[GFN1-xTB (tight binding)] Al3PAs2 in I-4m2, +0.75% uniaxial strain along [100]: energy relative to the unstrained cell = 0.327 meV/atom, uniaxial stress, positive in tension = 0.637 GPa
[PET-OMat-S+D3(BJ) (machine-learned potential)] LuAgSeTe in R3m: energy of formation = -1.0 eV per atom